{"compound": "VZr11O24", "space_group": "Pmm2, orthorhombic", "method": "DFT-PBE", "me* [mₑ]": 2.73}
{"compound": "FeMnP2S6", "space_group": "C2, monoclinic", "system": "under uniaxial strain of +1.5% in the [010] direction", "method": "rev-vdW-DF2", "near-Fermi-level density of states (DOS, window half-width ≈ 0.2 eV) [states/eV per atom]": 0.708, "spin polarization near EF [%]": -5.89, "largest atomic spin magnetic moment [μB]": 3.905, "energy relative to the unstrained structure [meV/atom]": 0.921, "tension-positive uniaxial stress [GPa]": 1.130}
{"compound": "VGaCGe", "space_group": "P3m1, trigonal", "method": "DFT (LDA)", "near-Fermi-level density of states (DOS, window half-width ≈ 0.2 eV) [states/eV per atom]": 0.643, "average Fermi velocity [10⁵ m/s]": 2.791, "spin polarization near EF [%]": 34.29, "largest atomic spin magnetic moment [μB]": 0.584}
{"compound": "sodium metathioborate", "space_group": "P2_1/c, monoclinic", "system": "ε_biax = +1.5% in the (001) plane", "method": "DFT-PBEsol", "remark": "doubtful", "me* [mₑ]": 1.04}
{"compound": "PtSn4Se10", "space_group": "P-3m1, trigonal", "method": "r2SCAN+rVV10", "volume per atom [Å³ per atom]": 25.3}
{"compound": "Sb2Se2Te", "space_group": "R-3m", "system": "-1% biaxial strain in the (0001) plane", "method": "r2SCAN+rVV10", "remark": "without LO-TO splitting", "highest Γ-point phonon frequency [1/cm]": 201}
{"compound": "Au2In3Sb", "space_group": "R3m", "method": "PET-OMAD-S (machine-learned potential)", "lowest zone-center optical phonon frequency (negative if imaginary) [1/cm]": 22.29}
{"compound": "ZnLa6GeC2", "space_group": "P4/mmm, tetragonal", "method": "DFT-PBEsol", "unit-cell edge length a [Å]": 5.089, "unit cell dimension c [Å]": 10.19, "crystallographic density Dx [g cm⁻³]": 6.263, "avg. NN distance rNN [Å]": 2.752}
{"compound": "ordered Ge0.1Si0.9", "space_group": "Cm, monoclinic", "system": "+2% strain along [010], no Poisson relaxation", "method": "HSE06@PBE", "theoretical minimum vertical band gap [eV]": 1.569}
{"compound": "NbCrCSi", "space_group": "R3m, rhombohedral", "system": "ε_biax = +1% in the (0001) plane", "method": "DFT-PBEsol", "volume per atom [Å³ per atom]": 12.3}
{"compound": "La2GeBr2", "system": "two-dimensional (2D) nanosheet, +0.8% equibiaxial in-plane strain", "method": "DFT-r2SCAN", "avg. NN distance rNN [Å]": 3.096, "separation of the outermost nuclei along the surface normal [Å]": 6.895, "shortest center-to-vertex distance in the Br coordination polyhedron [Å]": 3.115, "maximum distance from Br to its first-shell neighbors [Å]": 3.115}
{"compound": "bismuth-I", "method": "DFT-PBEsol", "remark": "doubtful", "near-Fermi-level density of states (DOS, window half-width ≈ 0.4 eV) [states/eV per atom]": 0.191}
{"compound": "ordered In0.4Ga0.4Al0.2Sb", "space_group": "Imm2, orthorhombic", "system": "ε_biax = +1.5% in the (001) plane", "method": "PBE+D3(BJ)", "volume per atom [Å³ per atom]": 32.1}
{"compound": "KSe3Cl", "space_group": "R3m", "method": "DFT-PBEsol", "crystallographic density Dx [g cm⁻³]": 3.380, "avg. NN distance rNN [Å]": 2.631, "unit-cell edge length a [Å]": 7.439, "unit cell dimension c [Å]": 9.578, "average distance from the Se site to the atoms in its nearest-neighbour shell [Å]": 2.422}
{"compound": "ordered AgTa0.5Nb0.5O3", "space_group": "R3, rhombohedral", "method": "DFT-PBE", "remark": "without LO-TO splitting", "highest Γ-point phonon frequency [1/cm]": 865}
{"compound": "Pb2ZrSnO6", "space_group": "I4/m", "system": "at 8 GPa", "method": "HSE06@PBE", "theoretical energy gap [eV]": 3.29}